{"formula": "monoclinic HfO2", "sg": "P21/c", "case": "In on Hf's site next to interstitial H, in its lowest form at each charge", "xc": "HSEsol", "remark": "the supercell may bias an open shell's anisotropy; not checked against measurements", "∂E^f/∂ε_biax, (001) plane, tensile ε > 0, q = +1, E_F = VBM [meV/%]": -88, "first derivative of the defect formation energy with respect to tensile strain, [100] uniaxial stress, q = +1, Fermi level pinned at the top of the valence band [meV/%]": -9}
{"formula": "HZO (HfZrO4)", "sg": "Pc, #7", "case": "La_Zr–Ti_Hf, chemically ordered alloy, most stable configuration at every charge state", "xc": "DD-r²SCAN", "remark": "the pair may not be bound; the supercell may bias an open shell's anisotropy; not checked against measurements", "∂E^f/∂ε_biax, (001) plane, tensile ε > 0, q = -3, E_F = VBM [meV/%]": -296, "first derivative of the defect formation energy with respect to tensile strain, [100] uniaxial stress, q = -3, Fermi level pinned at the top of the valence band [meV/%]": -16}
{"formula": "sapphire (alumina)", "case": "Y_Al–Y_Al, lowest formation energy configuration for each q", "xc": "DD-r²SCAN", "remark": "the supercell may bias an open shell's anisotropy; not checked against measurements", "∂E^f/∂ε_biax, (001) plane, tensile ε > 0, q = +1, E_F = VBM [meV/%]": -839, "strain sensitivity of the defect formation energy under [100] uniaxial tensile stress, signed minimum over orientations (q = +1, Fermi level at VBM) [meV/%]": -329, "formation energy change per unit tensile strain under [100] uniaxial stress, highest value over orientations, q = +1, E_F at the valence band maximum [meV/%]": -275}
{"formula": "tetragonal rutile tin dioxide", "case": "point defect Rh_Sn, lowest formation energy configuration for each q", "xc": "hybrid DFT (HSE06)", "remark": "the supercell may bias an open shell's anisotropy; not checked against measurements", "strain derivative of the formation energy in charge state 0 under tensile biaxial strain in the (001) plane [meV/%]": 94, "strain derivative of the defect formation energy under uniaxial tension along [100], charge state 0 [meV/%]": 20}
{"formula": "quartz (silica)", "sg": "P3221, #154", "case": "C_Si–Zr_Si, lowest formation energy configuration for each q", "xc": "DD-r²SCAN", "remark": "the supercell may bias an open shell's anisotropy; not checked against measurements", "∂E^f/∂ε_biax, (001) plane, tensile ε > 0, q = +1, E_F = VBM [meV/%]": -96, "strain sensitivity of the defect formation energy under [100] uniaxial tensile stress, signed minimum over orientations (q = +1, Fermi level at VBM) [meV/%]": -52, "formation energy change per unit tensile strain under [100] uniaxial stress, highest value over orientations, q = +1, E_F at the valence band maximum [meV/%]": -22}
{"formula": "bixbyite indium oxide", "case": "C_O–Sn_In, lowest formation energy configuration for each q", "xc": "DFT (r2SCAN)", "remark": "the supercell may bias an open shell's anisotropy; not checked against measurements", "minimum dE_f/dε over defect orientations for biaxial tensile strain in the (001) plane, charge state 0 [meV/%]": -58, "(dE_f/dε_∥)_max over orientations, (001) biaxial strain, tension positive, q = 0 [meV/%]": -1, "strain derivative of the defect formation energy for uniaxial stress along [110] (tensile strain positive), charge state 0, minimum over defect orientations [meV/%]": -26, "strain derivative of the defect formation energy for uniaxial stress along [110] (tensile strain positive), charge state 0, maximum over defect orientations [meV/%]": 3}